Within PET-MAD, the (001) surface of LaGe (space group Pnma) is found to have an adsorption energy of whole NH3 by a learned potential, which relaxed the structures of -0.85 eV.

Within PET-MAD, the (001) surface of Y4P3S (space group I4/mmm) is found to have an adsorption energy of whole NH3 by a learned potential, which relaxed the structures of -0.90 eV.